Calculated properties

Within HSE06 on r2SCAN geometries, an O atom (neighbours Zn at 1.93 Å (which has 4 O), In at 2.06 Å (3 O), In at 2.17 Å (5 O); 3.54 Å from the defect) at an O vacancy (charge +1; the missing O was bonded to 3 In; nearest metals In at 1.9 Å, In at 2.1 Å, In at 2.7 Å, Zn at 3.0 Å and Zn at 3.3 Å) in amorphous ternary oxide containing indium and zinc in a mole ratio of 1 to 1 (remark: not checked against measurements; a learned potential made the glass; this form is never the stable one in HSE06) is found to have an oxygen-17 isotropic hyperfine coupling (HFC) of -22.9 MHz, a ¹⁷O hyperfine principal value (smallest in magnitude) of -8.9 MHz, a ¹⁷O hyperfine tensor eigenvalue of second-largest magnitude of -9.3 MHz and a largest-magnitude principal value of the ¹⁷O hyperfine tensor of -50.5 MHz. Within LAK on r2SCAN geometries, an O atom (neighbours Zn at 1.79 Å (which has 3 O), Ga at 1.87 Å (4 O), In at 2.39 Å (6 O); 3.52 Å from the defect) at an O vacancy (charge +1; the missing O was bonded to 1 In, 1 Ga and 2 Zn; nearest metals Zn at 2.1 Å, Ga at 2.2 Å, In at 2.4 Å, Zn at 2.9 Å and Zn at 2.9 Å) in low-density amorphous structure of InGaZnO4 at 4.75 grams per cubic centimetre (remark: not checked against measurements; a learned potential made the glass; this form is never the stable one in HSE06) is found to have an oxygen-17 isotropic hyperfine coupling (HFC) of -23.2 MHz, a ¹⁷O hyperfine principal value (smallest in magnitude) of -14.6 MHz, a ¹⁷O hyperfine tensor eigenvalue of second-largest magnitude of -14.9 MHz and a largest-magnitude principal value of the ¹⁷O hyperfine tensor of -40.0 MHz. Within LAK on r2SCAN geometries, an O atom (neighbours Ga at 1.83 Å (which has 3 O), Zn at 2.10 Å (4 O), Ga at 2.11 Å (5 O), Zn at 2.11 Å (4 O); 3.21 Å from the defect) at an O vacancy (charge +1; the missing O was bonded to 3 Ga; nearest metals Ga at 1.5 Å, Ga at 2.0 Å, Ga at 2.9 Å, Zn at 3.4 Å and Ga at 3.5 Å) in amorphous ternary oxide containing gallium and zinc in a mole ratio of 2 to 1 (remark: not checked against measurements; a learned potential made the glass; this form is never the stable one in HSE06) is found to have an oxygen-17 isotropic hyperfine coupling (HFC) of -41.6 MHz, a ¹⁷O hyperfine principal value (smallest in magnitude) of -23.1 MHz, a ¹⁷O hyperfine tensor eigenvalue of second-largest magnitude of -23.6 MHz and a largest-magnitude principal value of the ¹⁷O hyperfine tensor of -78.0 MHz. An O atom (neighbours Ga at 1.84 Å (which has 3 O), Zn at 1.92 Å (4 O), Zn at 2.16 Å (4 O); 3.21 Å from the defect) at an O vacancy (charge +1; the missing O was bonded to 1 Ga and 3 Zn; nearest metals Ga at 1.6 Å, Zn at 2.3 Å, Zn at 2.4 Å, Zn at 2.5 Å and Ga at 3.5 Å) in amorphous ternary oxide containing gallium and zinc in a mole ratio of 1 to 2 was studied in LAK on r2SCAN geometries (remark: not checked against measurements; a learned potential made the glass; this form is never the stable one in HSE06), where its oxygen-17 isotropic hyperfine coupling (HFC) equals -39.7 MHz, its ¹⁷O hyperfine principal value (smallest in magnitude) equals -27.4 MHz, its ¹⁷O hyperfine tensor eigenvalue of second-largest magnitude equals -28.0 MHz and its largest-magnitude principal value of the ¹⁷O hyperfine tensor equals -63.9 MHz. An O atom (neighbours Zn at 1.86 Å (which has 4 O), Zn at 1.89 Å (3 O), Zn at 1.90 Å (4 O); 2.72 Å from the defect) at an O vacancy holding one H (charge 0; as H on metal; the missing O was bonded to 4 Zn; nearest metals Zn at 2.0 Å, Zn at 2.0 Å, Zn at 2.0 Å, Zn at 2.2 Å and Zn at 3.2 Å) in amorphous InGaZnO_x (In/Ga/Zn molar ratio 1/3/6) was studied in LAK on r2SCAN geometries (remark: not checked against measurements; a learned potential made the glass; it may ionize in a larger cell; this form is never the stable one in HSE06), where its oxygen-17 isotropic hyperfine coupling (HFC) equals -37.4 MHz, its ¹⁷O hyperfine principal value (smallest in magnitude) equals -28.9 MHz, its ¹⁷O hyperfine tensor eigenvalue of second-largest magnitude equals -29.2 MHz and its largest-magnitude principal value of the ¹⁷O hyperfine tensor equals -54.1 MHz. Within LAK on r2SCAN geometries, an O atom (neighbours In at 2.07 Å (which has 5 O), In at 2.07 Å (4 O), In at 2.25 Å (5 O); 2.17 Å from the defect) at an O vacancy holding one H (charge 0; as H on metal; the missing O was bonded to 4 In; nearest metals In at 2.0 Å, In at 2.2 Å, In at 2.2 Å, In at 2.7 Å and Zn at 3.6 Å) in amorphous ternary oxide containing indium and zinc in a mole ratio of 2 to 1 (remark: not checked against measurements; a learned potential made the glass; it may ionize in a larger cell; this form is never the stable one in HSE06) is found to have an oxygen-17 isotropic hyperfine coupling (HFC) of -66.4 MHz, a ¹⁷O hyperfine principal value (smallest in magnitude) of -52.4 MHz, a ¹⁷O hyperfine tensor eigenvalue of second-largest magnitude of -53.1 MHz and a largest-magnitude principal value of the ¹⁷O hyperfine tensor of -93.8 MHz. An O atom (neighbours Ga at 1.86 Å (which has 4 O), Ga at 1.91 Å (4 O), Ga at 2.04 Å (4 O); 2.67 Å from the defect) at an O vacancy holding one H (charge 0; as H on metal; the missing O was bonded to 2 In and 1 Ga; nearest metals In at 1.8 Å, Ga at 1.9 Å, In at 2.4 Å, Ga at 3.2 Å and Ga at 3.3 Å) in amorphous In-Ga oxide (In:Ga = 1:2) was studied in HSE06 on r2SCAN geometries (remark: not checked against measurements; a learned potential made the glass; it may ionize in a larger cell; this form is never the stable one in HSE06), where its oxygen-17 isotropic hyperfine coupling (HFC) equals -52.3 MHz, its ¹⁷O hyperfine principal value (smallest in magnitude) equals -45.1 MHz, its ¹⁷O hyperfine tensor eigenvalue of second-largest magnitude equals -45.4 MHz and its largest-magnitude principal value of the ¹⁷O hyperfine tensor equals -66.3 MHz. Within r2SCAN, an O atom (neighbours Ga at 1.86 Å (which has 3 O), Zn at 1.97 Å (4 O), In at 2.15 Å (5 O); 2.86 Å from the defect) at an O vacancy (charge +1; the missing O was bonded to 1 Ga and 2 Zn; nearest metals Ga at 1.7 Å, Zn at 2.0 Å, Zn at 2.1 Å, Zn at 3.0 Å and Ga at 3.5 Å) in amorphous In-Ga-Zn oxide (In:Ga:Zn = 2:1:3) (remark: not checked against measurements; a learned potential made the glass; this form is never the stable one in HSE06) is found to have an oxygen-17 isotropic hyperfine coupling (HFC) of -38.8 MHz, a ¹⁷O hyperfine principal value (smallest in magnitude) of -28.6 MHz, a ¹⁷O hyperfine tensor eigenvalue of second-largest magnitude of -28.7 MHz and a largest-magnitude principal value of the ¹⁷O hyperfine tensor of -59.1 MHz. An O atom (neighbours Ga at 1.82 Å (which has 4 O), Zn at 1.95 Å (3 O), Zn at 1.99 Å (4 O); 2.47 Å from the defect) at an O vacancy (charge +1; the missing O was bonded to 1 Ga and 3 Zn; nearest metals Zn at 1.4 Å, Zn at 2.1 Å, Zn at 2.2 Å, Ga at 2.3 Å and Zn at 3.4 Å) in amorphous ternary oxide containing gallium and zinc in a mole ratio of 1 to 5 was studied in HSE06 on r2SCAN geometries (remark: not checked against measurements; a learned potential made the glass; this form is never the stable one in HSE06), where its oxygen-17 isotropic hyperfine coupling (HFC) equals -29.2 MHz, its ¹⁷O hyperfine principal value (smallest in magnitude) equals -21.5 MHz, its ¹⁷O hyperfine tensor eigenvalue of second-largest magnitude equals -21.9 MHz and its largest-magnitude principal value of the ¹⁷O hyperfine tensor equals -44.1 MHz. An O atom (neighbours Ga at 1.92 Å (which has 4 O), Zn at 2.00 Å (4 O), In at 2.14 Å (4 O), Zn at 2.24 Å (5 O); 2.98 Å from the defect) at an O vacancy (charge +1; the missing O was bonded to 3 In and 1 Zn; nearest metals In at 1.9 Å, Zn at 2.2 Å, In at 2.3 Å, In at 2.4 Å and Ga at 3.3 Å) in amorphous InGaZnO_x (In/Ga/Zn molar ratio 2/1/1) was studied in r2SCAN (remark: not checked against measurements; a learned potential made the glass; this form is never the stable one in HSE06), where its oxygen-17 isotropic hyperfine coupling (HFC) equals -48.4 MHz, its ¹⁷O hyperfine principal value (smallest in magnitude) equals -33.5 MHz, its ¹⁷O hyperfine tensor eigenvalue of second-largest magnitude equals -33.7 MHz and its largest-magnitude principal value of the ¹⁷O hyperfine tensor equals -78.0 MHz. Within LAK on r2SCAN geometries, an O atom (neighbours Zn at 1.92 Å (which has 3 O), Zn at 1.98 Å (4 O), Zn at 2.02 Å (4 O), In at 2.20 Å (6 O); 3.52 Å from the defect) at an O vacancy (charge +1; the missing O was bonded to 4 Zn; nearest metals Zn at 2.0 Å, Zn at 2.1 Å, Zn at 2.2 Å, Zn at 3.2 Å and Zn at 3.3 Å) in amorphous InGaZnO_x (In/Ga/Zn molar ratio 1/1/4) (remark: not checked against measurements; a learned potential made the glass; this form is never the stable one in HSE06) is found to have an oxygen-17 isotropic hyperfine coupling (HFC) of -23.9 MHz, a ¹⁷O hyperfine principal value (smallest in magnitude) of -18.3 MHz, a ¹⁷O hyperfine tensor eigenvalue of second-largest magnitude of -18.4 MHz and a largest-magnitude principal value of the ¹⁷O hyperfine tensor of -35.0 MHz. Within r2SCAN, an O atom (neighbours Zn at 2.08 Å (which has 5 O), Zn at 2.09 Å (4 O), In at 2.12 Å (5 O), In at 2.12 Å (6 O); 2.42 Å from the defect) at interstitial H (charge 0; as H on metal; nearest metals Zn at 1.8 Å, Zn at 1.8 Å, Zn at 1.9 Å, Zn at 2.8 Å and In at 3.2 Å) in amorphous ternary oxide containing indium and zinc in a mole ratio of 1 to 2 (remark: a learned potential made the glass; this form is never the stable one in HSE06) is found to have an oxygen-17 isotropic hyperfine coupling (HFC) of -30.4 MHz, a ¹⁷O hyperfine principal value (smallest in magnitude) of -16.3 MHz, a ¹⁷O hyperfine tensor eigenvalue of second-largest magnitude of -16.4 MHz and a largest-magnitude principal value of the ¹⁷O hyperfine tensor of -58.6 MHz. Within LAK on r2SCAN geometries, an O atom (neighbours In at 2.01 Å (which has 4 O), In at 2.13 Å (6 O), In at 2.23 Å (6 O); 2.6 Å from the defect) at an O vacancy (charge +1; the missing O was bonded to 4 In; nearest metals In at 2.2 Å, In at 2.3 Å, In at 2.3 Å, In at 2.4 Å and In at 3.6 Å) in amorphous ternary oxide containing indium and gallium in a mole ratio of 3 to 1 (remark: not checked against measurements; a learned potential made the glass; it may ionize in a larger cell; this form is never the stable one in HSE06) is found to have an oxygen-17 isotropic hyperfine coupling (HFC) of -42.2 MHz, a ¹⁷O hyperfine principal value (smallest in magnitude) of -34.3 MHz, a ¹⁷O hyperfine tensor eigenvalue of second-largest magnitude of -34.8 MHz and a largest-magnitude principal value of the ¹⁷O hyperfine tensor of -57.4 MHz. An O atom (neighbours Ga at 1.81 Å (which has 4 O), Ga at 1.86 Å (3 O), In at 2.25 Å (6 O); 2.69 Å from the defect) at an O vacancy (charge +1; the missing O was bonded to 1 In, 1 Ga and 2 Zn; nearest metals Ga at 1.7 Å, Zn at 2.2 Å, In at 2.4 Å, Zn at 2.9 Å and Ga at 3.2 Å) in amorphous InGaZnO_x (In/Ga/Zn molar ratio 1/1/2) was studied in LAK on r2SCAN geometries (remark: not checked against measurements; a learned potential made the glass; this form is never the stable one in HSE06), where its oxygen-17 isotropic hyperfine coupling (HFC) equals -48.3 MHz, its ¹⁷O hyperfine principal value (smallest in magnitude) equals -36.1 MHz, its ¹⁷O hyperfine tensor eigenvalue of second-largest magnitude equals -36.3 MHz and its largest-magnitude principal value of the ¹⁷O hyperfine tensor equals -72.4 MHz. Within HSE06 on r2SCAN geometries, an O atom (neighbours Ga at 1.86 Å (which has 4 O), Ga at 1.93 Å (5 O), In at 2.04 Å (5 O); 2.59 Å from the defect) at interstitial H (charge 0; as unbonded H; nearest metals Ga at 2.2 Å, Ga at 2.9 Å, Ga at 3.0 Å, Ga at 3.1 Å and Ga at 3.1 Å) in amorphous ternary oxide containing indium and gallium in a mole ratio of 1 to 5 (remark: a learned potential made the glass; this form is never the stable one in HSE06) is found to have an oxygen-17 isotropic hyperfine coupling (HFC) of -7.5 MHz, a ¹⁷O hyperfine principal value (smallest in magnitude) of -1.2 MHz, a ¹⁷O hyperfine tensor eigenvalue of second-largest magnitude of -1.4 MHz and a largest-magnitude principal value of the ¹⁷O hyperfine tensor of -19.9 MHz. An O atom (neighbours Zn at 1.94 Å (which has 4 O), In at 2.07 Å (5 O), Zn at 2.07 Å (5 O), In at 2.12 Å (5 O); 2.98 Å from the defect) at an O vacancy (charge +1; the missing O was bonded to 1 In and 2 Zn; nearest metals In at 2.0 Å, Zn at 2.0 Å, Zn at 2.5 Å, In at 3.4 Å and In at 3.4 Å) in amorphous InGaZnO_x (In/Ga/Zn molar ratio 1/3/2) was studied in r2SCAN (remark: not checked against measurements; a learned potential made the glass; this form is never the stable one in HSE06), where its oxygen-17 isotropic hyperfine coupling (HFC) equals -53.7 MHz, its ¹⁷O hyperfine principal value (smallest in magnitude) equals -43.4 MHz, its ¹⁷O hyperfine tensor eigenvalue of second-largest magnitude equals -43.6 MHz and its largest-magnitude principal value of the ¹⁷O hyperfine tensor equals -74.3 MHz. Within r2SCAN, an O atom (neighbours Ga at 1.84 Å (which has 4 O), Ga at 1.91 Å (3 O), Ga at 1.91 Å (5 O); 2.94 Å from the defect) at an O vacancy (charge +1; the missing O was bonded to 3 Ga; nearest metals Ga at 1.7 Å, Ga at 2.3 Å, Ga at 3.1 Å, Ga at 3.3 Å and Ga at 3.6 Å) in amorphous Ga2O3 (a-Ga2O3) (remark: not checked against measurements; a learned potential made the glass; this form is never the stable one in HSE06) is found to have an oxygen-17 isotropic hyperfine coupling (HFC) of -61.4 MHz, a ¹⁷O hyperfine principal value (smallest in magnitude) of -51.2 MHz, a ¹⁷O hyperfine tensor eigenvalue of second-largest magnitude of -51.7 MHz and a largest-magnitude principal value of the ¹⁷O hyperfine tensor of -81.2 MHz. Within HSE06 on r2SCAN geometries, an O atom (neighbours Zn at 1.91 Å (which has 4 O), Zn at 1.92 Å (3 O), Zn at 1.98 Å (4 O), Zn at 2.03 Å (4 O); 2.33 Å from the defect) with the most spin in its sphere at an O vacancy holding two H (charge +1; as two H on metals; the missing O was bonded to 1 In and 3 Zn; nearest metals In at 1.9 Å, Zn at 2.1 Å, Zn at 2.2 Å, Zn at 2.4 Å and In at 3.3 Å) in amorphous ternary oxide containing indium and zinc in a mole ratio of 1 to 3 (remark: a learned potential made the glass; the structure isn't a minimum in HSE06; this form is never the stable one in HSE06) is found to have an oxygen-17 isotropic hyperfine coupling (HFC) of -28.0 MHz, a ¹⁷O hyperfine principal value (smallest in magnitude) of 18.0 MHz, a ¹⁷O hyperfine tensor eigenvalue of second-largest magnitude of 18.0 MHz and a largest-magnitude principal value of the ¹⁷O hyperfine tensor of -119 MHz. Within LAK on r2SCAN geometries, an O atom (neighbours In at 2.09 Å (which has 6 O), In at 2.14 Å (4 O), In at 2.19 Å (6 O), In at 2.38 Å (6 O); 3.1 Å from the defect) at an O vacancy (charge +1; the missing O was bonded to 4 In; nearest metals In at 1.7 Å, In at 2.2 Å, In at 2.3 Å, In at 2.4 Å and Zn at 3.7 Å) in amorphous InGaZnO_x (In/Ga/Zn molar ratio 5/1/6) (remark: not checked against measurements; a learned potential made the glass; it may ionize in a larger cell; this form is never the stable one in HSE06) is found to have an oxygen-17 isotropic hyperfine coupling (HFC) of -50.5 MHz, a ¹⁷O hyperfine principal value (smallest in magnitude) of -43.4 MHz, a ¹⁷O hyperfine tensor eigenvalue of second-largest magnitude of -43.9 MHz and a largest-magnitude principal value of the ¹⁷O hyperfine tensor of -64.2 MHz. An O atom (neighbours In at 2.10 Å (which has 5 O), In at 2.12 Å (3 O), In at 2.21 Å (5 O), In at 2.37 Å (5 O); 4.89 Å from the defect) at an O vacancy holding one H (charge 0; as H on metal; the missing O was bonded to 2 In and 1 Ga; nearest metals Ga at 1.9 Å, In at 2.2 Å, In at 2.3 Å, In at 3.4 Å and In at 3.5 Å) in amorphous In-Ga oxide (In:Ga = 2:1) was studied in LAK on r2SCAN geometries (remark: not checked against measurements; a learned potential made the glass; this form is never the stable one in HSE06), where its oxygen-17 isotropic hyperfine coupling (HFC) equals -69.0 MHz, its ¹⁷O hyperfine principal value (smallest in magnitude) equals -56.0 MHz, its ¹⁷O hyperfine tensor eigenvalue of second-largest magnitude equals -56.0 MHz and its largest-magnitude principal value of the ¹⁷O hyperfine tensor equals -96.0 MHz. Within r2SCAN, an O atom (neighbours Ga at 1.84 Å (which has 5 O), Ga at 2.09 Å (4 O), Ga at 2.21 Å (6 O), In at 2.27 Å (5 O); 2.27 Å from the defect) at an O vacancy (charge +1; the missing O was bonded to 3 Ga; nearest metals Ga at 1.8 Å, Ga at 2.0 Å, Ga at 2.2 Å, Ga at 3.1 Å and Zn at 3.1 Å) in amorphous InGaZnO_x (In/Ga/Zn molar ratio 1/4/1) (remark: not checked against measurements; a learned potential made the glass; it may ionize in a larger cell; this form is never the stable one in HSE06) is found to have an oxygen-17 isotropic hyperfine coupling (HFC) of -97.0 MHz, a ¹⁷O hyperfine principal value (smallest in magnitude) of -85.0 MHz, a ¹⁷O hyperfine tensor eigenvalue of second-largest magnitude of -85.0 MHz and a largest-magnitude principal value of the ¹⁷O hyperfine tensor of -120 MHz. Within r2SCAN, an O atom (neighbours Zn at 1.99 Å (which has 4 O), Zn at 2.08 Å (5 O), In at 2.17 Å (5 O), Zn at 2.22 Å (4 O); H at 1.99 Å; 1.99 Å from the defect) with the most spin in its sphere at interstitial H (charge 0; as H on metal; nearest metals In at 1.9 Å, Ga at 2.0 Å, Zn at 2.4 Å, In at 3.5 Å and Zn at 3.6 Å) in amorphous InGaZnO_x (In/Ga/Zn molar ratio 3/1/1) (remark: a learned potential made the glass; the structure isn't a minimum in HSE06; this form is never the stable one in HSE06) is found to have an oxygen-17 isotropic hyperfine coupling (HFC) of -65.0 MHz, a ¹⁷O hyperfine principal value (smallest in magnitude) of -6.0 MHz, a ¹⁷O hyperfine tensor eigenvalue of second-largest magnitude of -7.0 MHz and a largest-magnitude principal value of the ¹⁷O hyperfine tensor of -181 MHz. Within LAK on r2SCAN geometries, an O atom (neighbours Ga at 1.89 Å (which has 3 O), Zn at 1.99 Å (4 O), Zn at 1.99 Å (4 O), Zn at 2.11 Å (4 O); 3.16 Å from the defect) at an O vacancy holding one H (charge 0; as H on metal; the missing O was bonded to 2 Ga and 1 Zn; nearest metals Ga at 1.9 Å, Ga at 1.9 Å, Zn at 2.0 Å, Ga at 3.6 Å and Ga at 3.6 Å) in amorphous ternary oxide containing gallium and zinc in a mole ratio of 1 to 1 (remark: not checked against measurements; a learned potential made the glass; it may ionize in a larger cell; this form is never the stable one in HSE06) is found to have an oxygen-17 isotropic hyperfine coupling (HFC) of -79.1 MHz, a ¹⁷O hyperfine principal value (smallest in magnitude) of -70.6 MHz, a ¹⁷O hyperfine tensor eigenvalue of second-largest magnitude of -70.7 MHz and a largest-magnitude principal value of the ¹⁷O hyperfine tensor of -96.1 MHz. An O atom (neighbours In at 2.12 Å (which has 5 O), In at 2.15 Å (5 O), In at 2.15 Å (4 O), In at 2.52 Å (6 O); 2.73 Å from the defect) at an O vacancy (charge +1; the missing O was bonded to 3 In; nearest metals In at 1.9 Å, In at 2.0 Å, In at 2.9 Å, In at 3.6 Å and In at 3.7 Å) in amorphous In2O3 (a-In2O3) was studied in LAK on r2SCAN geometries (remark: not checked against measurements; a learned potential made the glass; it may ionize in a larger cell; this form is never the stable one in HSE06), where its oxygen-17 isotropic hyperfine coupling (HFC) equals -62.4 MHz, its ¹⁷O hyperfine principal value (smallest in magnitude) equals -54.2 MHz, its ¹⁷O hyperfine tensor eigenvalue of second-largest magnitude equals -54.5 MHz and its largest-magnitude principal value of the ¹⁷O hyperfine tensor equals -78.4 MHz. Within HSE06 on r2SCAN geometries, an O atom (neighbours Ga at 1.87 Å (which has 4 O), Ga at 1.91 Å (4 O), Ga at 2.07 Å (5 O); H at 2.00 Å; 2.0 Å from the defect) at interstitial H (charge 0; as H on metal; nearest metals Ga at 2.0 Å, Ga at 2.1 Å, Ga at 2.3 Å, Ga at 2.5 Å and Ga at 3.0 Å) in amorphous ternary oxide containing gallium and zinc in a mole ratio of 5 to 1 (remark: a learned potential made the glass; this form is never the stable one in HSE06) is found to have an oxygen-17 isotropic hyperfine coupling (HFC) of -55.0 MHz, a ¹⁷O hyperfine principal value (smallest in magnitude) of -27.0 MHz, a ¹⁷O hyperfine tensor eigenvalue of second-largest magnitude of -28.0 MHz and a largest-magnitude principal value of the ¹⁷O hyperfine tensor of -111 MHz. Within r2SCAN, an O atom (neighbours Zn at 1.95 Å (which has 4 O), Zn at 1.99 Å (5 O), Zn at 2.13 Å (4 O), In at 2.14 Å (3 O); 3.32 Å from the defect) at an O vacancy holding one H (charge 0; as H on metal; the missing O was bonded to 1 In and 2 Ga; nearest metals In at 1.9 Å, Zn at 2.0 Å, In at 2.4 Å, In at 2.5 Å and Ga at 3.4 Å) in amorphous InGaZnO_x (In/Ga/Zn molar ratio 4/1/1) (remark: not checked against measurements; a learned potential made the glass; the structure isn't a minimum in HSE06; this form is never the stable one in HSE06) is found to have an oxygen-17 isotropic hyperfine coupling (HFC) of -30.4 MHz, a ¹⁷O hyperfine principal value (smallest in magnitude) of -19.0 MHz, a ¹⁷O hyperfine tensor eigenvalue of second-largest magnitude of -19.2 MHz and a largest-magnitude principal value of the ¹⁷O hyperfine tensor of -52.9 MHz. Within HSE06 on r2SCAN geometries, an O atom (neighbours Ga at 1.95 Å (which has 5 O), Ga at 1.96 Å (5 O), In at 2.11 Å (5 O); H at 2.26 Å; 2.26 Å from the defect) at interstitial H (charge 0; as H on metal; nearest metals In at 1.9 Å, Ga at 2.3 Å, In at 2.5 Å, Ga at 2.9 Å and In at 3.1 Å) in amorphous ternary oxide containing indium and gallium in a mole ratio of 1 to 1 (remark: a learned potential made the glass; the structure isn't a minimum in HSE06; this form is never the stable one in HSE06) is found to have an oxygen-17 isotropic hyperfine coupling (HFC) of -47.0 MHz, a ¹⁷O hyperfine principal value (smallest in magnitude) of -12.0 MHz, a ¹⁷O hyperfine tensor eigenvalue of second-largest magnitude of -12.0 MHz and a largest-magnitude principal value of the ¹⁷O hyperfine tensor of -118 MHz. An O atom (neighbours In at 2.05 Å (which has 3 O), In at 2.08 Å (6 O), In at 2.15 Å (5 O); 4.97 Å from the defect) at an O vacancy holding one H (charge 0; as H on metal; the missing O was bonded to 3 In; nearest metals In at 2.1 Å, In at 2.1 Å, In at 3.1 Å, In at 3.7 Å and Ga at 3.7 Å) in amorphous InGaZnO_x (In/Ga/Zn molar ratio 10/1/1) was studied in r2SCAN (remark: not checked against measurements; a learned potential made the glass; it may ionize in a larger cell; this form is never the stable one in HSE06), where its oxygen-17 isotropic hyperfine coupling (HFC) equals -60.7 MHz, its ¹⁷O hyperfine principal value (smallest in magnitude) equals -53.7 MHz, its ¹⁷O hyperfine tensor eigenvalue of second-largest magnitude equals -53.9 MHz and its largest-magnitude principal value of the ¹⁷O hyperfine tensor equals -74.5 MHz. Within HSE06 on r2SCAN geometries, an O atom (neighbours Ga at 1.79 Å (which has 3 O), Ga at 1.84 Å (4 O), Ga at 2.01 Å (5 O); 2.57 Å from the defect) at an O vacancy (charge +1; the missing O was bonded to 2 Ga and 1 Zn; nearest metals Ga at 1.9 Å, Zn at 1.9 Å, Ga at 1.9 Å, Ga at 3.1 Å and Ga at 3.3 Å) in amorphous InGaZnO_x (In/Ga/Zn molar ratio 1/2/1) (remark: not checked against measurements; a learned potential made the glass; the structure isn't a minimum in HSE06; this form is never the stable one in HSE06) is found to have an oxygen-17 isotropic hyperfine coupling (HFC) of -32.4 MHz, a ¹⁷O hyperfine principal value (smallest in magnitude) of -19.7 MHz, a ¹⁷O hyperfine tensor eigenvalue of second-largest magnitude of -20.4 MHz and a largest-magnitude principal value of the ¹⁷O hyperfine tensor of -57.0 MHz. An O atom (neighbours Zn at 1.83 Å (which has 3 O), In at 2.07 Å (6 O), In at 2.08 Å (5 O); 2.52 Å from the defect) at an O vacancy holding two H (charge +1; as two H on metals; the missing O was bonded to 2 In, 1 Ga and 1 Zn; nearest metals In at 2.1 Å, In at 2.1 Å, Ga at 2.3 Å, Zn at 2.8 Å and Ga at 3.3 Å) in amorphous InGaZnO_x (In/Ga/Zn molar ratio 3/1/2) was studied in HSE06 on r2SCAN geometries (remark: a learned potential made the glass; this form is never the stable one in HSE06), where its oxygen-17 isotropic hyperfine coupling (HFC) equals -14.7 MHz, its ¹⁷O hyperfine principal value (smallest in magnitude) equals 8.9 MHz, its ¹⁷O hyperfine tensor eigenvalue of second-largest magnitude equals 9.2 MHz and its largest-magnitude principal value of the ¹⁷O hyperfine tensor equals -62.3 MHz. An O atom (neighbours Ga at 1.92 Å (which has 3 O), Ga at 2.02 Å (5 O), In at 2.19 Å (6 O), In at 2.22 Å (6 O); 2.96 Å from the defect) at an O vacancy (charge +1; the missing O was bonded to 1 In, 1 Ga and 1 Zn; nearest metals Ga at 1.7 Å, Zn at 1.9 Å, In at 2.1 Å, In at 3.2 Å and Ga at 3.3 Å) in amorphous In-Ga-Zn oxide (In:Ga:Zn = 4:2:3) was studied in HSE06 on r2SCAN geometries (remark: not checked against measurements; a learned potential made the glass; this form is never the stable one in HSE06), where its oxygen-17 isotropic hyperfine coupling (HFC) equals -33.4 MHz, its ¹⁷O hyperfine principal value (smallest in magnitude) equals -26.4 MHz, its ¹⁷O hyperfine tensor eigenvalue of second-largest magnitude equals -26.7 MHz and its largest-magnitude principal value of the ¹⁷O hyperfine tensor equals -47.0 MHz.